Computed values

With DFT-PBEsol, we obtain for BaCa2P2 in P-3m1, No. 164 (uniaxial [11-20] strain of +3%, laterally clamped) a static dielectric constant of 16.9. With rVV10, we obtain for W2Ti2S7Se in P3m1 a B0 of 52 GPa.